First-principles data

DFT (r2SCAN) run on Ba4La2RuSbO12 [C2/m], neutral Ba vacancy, site 4i at 0.37 0 0.12, Ba-rich finished: unrelaxed defect formation energy = 9.19 eV, Δμ_tot = 0.0 Bohr magnetons
DFT (r2SCAN) run on Ca2PdGe3 [P6/mmm], neutral Ge vacancy, Ge-rich finished: unrelaxed defect formation energy = 2.04 eV, Δμ_tot = 0.0 Bohr magnetons
DFT (r2SCAN) run on SrMgPd [Pnma], neutral Pd vacancy, Pd-rich finished: unrelaxed defect formation energy = 1.87 eV, Δμ_tot = 0.0 Bohr magnetons
r2SCAN+rVV10 run on orthorhombic Bi1 In1 Te1 [Pnma, no. 62], V_Te⁰ defect, in the tellurium-rich limit finished: unrelaxed defect formation energy = 2.90 eV, Δμ_tot = 0.0 Bohr magnetons
DFT (r2SCAN) run on LaCuAl3 [I4mm], neutral La vacancy, La-rich finished: unrelaxed defect formation energy = 4.77 eV, Δμ_tot = 0.0 Bohr magnetons
DFT (r2SCAN) run on monoclinic O7 P2 Pt1 [P2₁/c, no. 14], V_P⁰ defect, Wyckoff 4e, x = 0.07, y = 0.18, z = 0.32, phosphorus-rich growth conditions finished: unrelaxed defect formation energy = 13.65 eV, Δμ_tot = 1 Bohr magnetons
DFT (r2SCAN) run on tetragonal Os2 Si2 Yb1 [I4/mmm, no. 139], V_Yb⁰ defect, in the ytterbium-rich limit finished: unrelaxed defect formation energy = 4.42 eV, Δμ_tot = 0.3 Bohr magnetons
DFT (r2SCAN) run on orthorhombic Ba1 Lu2 O4 [Pnma, no. 62], V_O⁰ defect, 4c site (0.29, 0.25, 0.85), under O-rich conditions finished: unrelaxed defect formation energy = 7.09 eV, Δμ_tot = 0.0 Bohr magnetons